With CHGNet 0.3.0 (machine-learned potential), we obtain for tetragonal O6SnSrTi2 (P4/mmm) (at a pressure of 2 GPa) an atomic volume of 12.1 Å³ per atom.